First-principles data

RbK2Bi (P-6m2) was studied in PET-MAD-S 1.6 (machine-learned potential), where its lowest optical phonon at the zone centre (negative if imaginary) equals 29.91 cm⁻¹.